DFT results

We ran scalar-relativistic r2SCAN on an isolated K⁰–Ge⁰ atom pair (lowest electronic state found, spin-unrestricted) and found that its expectation value of the S² operator with the atoms 1.1 Å apart is 0.76, its expectation value of the S² operator with the atoms 1.2 Å apart is 0.76, its expectation value of the S² operator with the atoms 1.3 Å apart is 0.76, its expectation value of the S² operator with the atoms 1.4 Å apart is 0.76, its expectation value of the S² operator with the atoms 1.5 Å apart is 0.76 and its expectation value of the S² operator with the atoms 1.6 Å apart is 0.76.

When an isolated pair of neutral S and Ru atoms (lowest electronic state found, spin-unrestricted) is calculated with scalar-relativistic r2SCAN, the expectation value of the S² operator with the atoms 0.6 Å apart is 0.00, the expectation value of the S² operator with the atoms 0.7 Å apart is 0.00, the expectation value of the S² operator with the atoms 0.8 Å apart is 2.01, the expectation value of the S² operator with the atoms 0.9 Å apart is 2.02, the expectation value of the S² operator with the atoms 1 Å apart is 2.02 and the expectation value of the S² operator with the atoms 1.1 Å apart is 2.01.

We ran scalar-relativistic r2SCAN on an isolated Cu⁰–Rb⁰ atom pair (lowest electronic state found, spin-unrestricted) and found that its expectation value of the S² operator with the atoms 2 Å apart is 0.00, its expectation value of the S² operator with the atoms 2.2 Å apart is 0.00 and its expectation value of the S² operator with the atoms 2.4 Å apart is 0.00.

We ran scalar-relativistic r2SCAN on an isolated Cd⁰–In⁰ atom pair (lowest electronic state found, spin-unrestricted) and found that its expectation value of the S² operator with the atoms 0.35 Å apart is 3.77, its expectation value of the S² operator with the atoms 0.4 Å apart is 0.76, its expectation value of the S² operator with the atoms 0.45 Å apart is 0.77, its expectation value of the S² operator with the atoms 0.5 Å apart is 1.75, its expectation value of the S² operator with the atoms 0.6 Å apart is 0.76 and its expectation value of the S² operator with the atoms 0.7 Å apart is 0.76.